pristine (0001) facet of Co, ordered monolayer of the phosphonic acid C12H11O3P (R-PO(OH)2 → RPO3H* + ½ H2, R = biphenyl-4-yl), 4.76 molecules/nm², 2 per cell | r2SCAN+rVV10 on rev-vdW-DF2 geometries (remark: not checked against measurements; uncertain by about 0.2 μB) | change in the ferromagnetic slab's spin moment on coating 0.1 μB per molecule
pristine (111) facet of Ni, ordered monolayer of the carboxylic acid C12H25NO2 (R-COOH → RCOO* + ½ H2, R = 11-aminoundecyl), 3.85 molecules/nm², 1 per cell | r2SCAN+rVV10 on rev-vdW-DF2 geometries (remark: not checked against measurements; uncertain by about 0.2 μB) | change in the ferromagnetic slab's spin moment on coating 0.2 μB per molecule